In8P4As3Sb [P3m1], neutral indium self-interstitial, 48-atom cell, from the pure elements
functional: LDA
remark: doubtful: it includes the strain energy of another functional's geometry
ΔE_f: 1.54 eV

SrPt3Ga2 [P6/mmm], neutral interstitial hydrogen atom, 36-atom cell, from the pure elements
functional: SG4
remark: doubtful: it includes the strain energy of another functional's geometry
ΔE_f: 0.17 eV

Mg2Cd5ZnS8 [Cm], neutral interstitial hydrogen atom, 32-atom cell, from the pure elements
functional: GGA-PBEsol
remark: doubtful: it relaxed to a cell whose proportions differ from the given one's by over 8%
ΔE_f: 1.94 eV

HfSn2S2Se4, neutral sulfur vacancy defect in a sheet, 27-atom cell, from the pure elements
functional: r²SCAN
ΔE_f: 1.36 eV

La2Ag2Sn3 [P2_1/m], neutral tin vacancy defect (6-fold site), 28-atom cell, from the pure elements
functional: r²SCAN
ΔE_f: 2.17 eV

VCuGa2 [P4/mmm], neutral copper vacancy defect, 32-atom cell, from the pure elements
functional: LDA
remark: doubtful: it includes the strain energy of another functional's geometry
ΔE_f: 0.95 eV

CoAl2 [P4/mmm], neutral aluminum vacancy defect, 24-atom cell, Al-rich
functional: r²SCAN
ΔE_f: 2.28 eV

YScGa2N4 [P2/m], neutral yttrium vacancy defect, 32-atom cell, from the pure elements
functional: LDA
remark: doubtful: it includes the strain energy of another functional's geometry
ΔE_f: 8.55 eV

MgAs2O6 [P-31m], neutral arsenic self-interstitial, 27-atom cell, from the pure elements
functional: GAM
remark: doubtful: it includes the strain energy of another functional's geometry
ΔE_f: 6.86 eV

HfSTe [P21/m], neutral S interstitial, 24-atom cell, from the pure elements
functional: r2SCAN+D3(BJ)
ΔE_f: 0.93 eV

In3Ga3AlSb7 [Cm], neutral H interstitial, 42-atom cell, from the pure elements
functional: r2SCAN+D3(BJ)-ATM
remark: doubtful: it includes the strain energy of another functional's geometry
ΔE_f: 1.22 eV

MgCd2HgTe4 [Pm], neutral Mg interstitial, 32-atom cell, from the pure elements
functional: r²SCAN
ΔE_f: -0.49 eV